DFT results

* substitutional P at a site 5.4 Å below the Cu(100) surface: r²SCAN+rVV10 on rescaled rev-vdW-DF2 geometries (remark: the same calculation in rev-vdW-DF2 missed its lab check on pure metals) formation energy of substitutional P at the Cu site relative to PH3(g) − 3/2 H2(g) and Cu(s) -0.11 eV
* ferroelectric orthorhombic (Pca2_1) Hf0.5Zr0.5O2(001) sandwiched between short-circuited Si-terminated CoSi2(001) electrodes, 8 cation planes thick, ordered alloy, fluorite-type CoSi2 strained to fit the film, abrupt single-domain model, polarization counted from cubic fluorite, with 1 O removed for each outermost cation at its top interface, at the bottom electrode: PBEsol with a finer k-mesh on r²SCAN+rVV10 geometries (remark: the same calculation in r2SCAN+rVV10 missed its lab check; the electrode is strained by up to 5.1%; includes any change in the interface's bonding) electron barrier change ΔΦn upon polarization switching (away from the electrode minus toward it) -0.24 eV
* low-cristobalite SiO2(101) with 4.9 single silanol groups per square nanometre, reaction O-AlCl2* + H → O-AlCl* + HCl (ligand's removal by a hydrogen atom; following O-H* + AlCl3 → O-AlCl2* + HCl; the grafted Al is bonded to one O and one OH of the surface), 1.63 nm² slab cell: HSE06-D3(BJ)//r²SCAN+rVV10 (remark: not checked against measurements) E_ads of the unreacted molecule (negative = bound) -0.04 eV, reaction energy after desorption of the gaseous product, relative to the separated reactants 0.95 eV, reaction energy from separated reactants to adsorbed products, before desorption 0.55 eV, desorption energy of the gaseous product 0.40 eV
* O_i near the a-HfO2/a-In3GaZn2O8 interface, 5.8 Å into the amorphous In3GaZn2O8 from interface 2, bonded to 1 O at charge +2, bonded to 1 Ga + 2 In + 1 Zn at charge -2: HISS (remark: one site in one model; includes a wider rearrangement of the stack; the defect moves or rebonds away from this site; not converged with the cell's size; the same calculation in HSE06 missed its lab check) (+2/0) charge transition level above the a-In3GaZn2O8 VBM 1.60 eV
* substitutional La atom occupying the Hf site at the (011) wall between head-to-tail 90° domains in polar orthorhombic HfO2 (Pca21), b/c-exchange twin generated by (a,c,b), defect carrying charge -1 at (0.5, 0.5, 0) in the high-symmetry nonpolar cell, 1 per 74 Å² of twin wall, each O ion keeps its cation tetrahedron as the wall shifts: LDA on r²SCAN+rVV10 geometries (remark: not checked against measurements) domain-wall motion barrier without the defect, for the same wall area 0.088 eV
* Ga2O3 in the amorphous phase, O atom (neighbours Ga at 1.84 Å (which has 5 O), Ga at 1.86 Å (4 O), Ga at 1.97 Å (6 O)), pristine, quenched model 3, 1 eV broadening, energies calibrated against the measured ZnO peak: LAK with a full core hole on r²SCAN geometries (remark: such values missed their lab check; a learned potential made the glass) rising-edge energy at 0.25 Mb in the O K-edge absorption spectrum 532.59 eV, intensity-weighted mean energy of the O K-edge absorption (528–548 eV) 539.05 eV, photon energy of the 1st of 2 absorption maxima at the oxygen K edge 534.8 eV, photon energy of O K-edge absorption peak 2 of 2 540.0 eV
* aluminium nitride (AlN), Pb atom occupying an Al lattice site, optimal growth conditions for doping, Pb at 0 eV and Al at -2.23 eV on a chemical-potential scale where the pure elements are 0: r²SCAN with HSE06 band edges (remark: not checked against measurements) formation energy in the +1 charge state with the Fermi level at the valence band maximum 1.57 eV, formation energy in the 0 charge state with the Fermi level at the valence band maximum 4.98 eV, formation energy in the -1 charge state with the Fermi level at the valence band maximum 8.70 eV, formation energy in the -2 charge state with the Fermi level at the valence band maximum 14.68 eV, formation energy in the -3 charge state with the Fermi level at the valence band maximum 20.84 eV, defect formation energy with EF halfway between the VBM and CBM 4.37 eV
* monoclinic (P21/c) ZrO2 with Gd on 3.12% of the cation sites and Nb on 3.12% of the cation sites, stress-free, one quasi-random Zr30GdNbO64 cell: DFT-HSE06 (remark: not checked against measurements; 4f levels left out) calculated band gap (counting any defect levels) 4.6 eV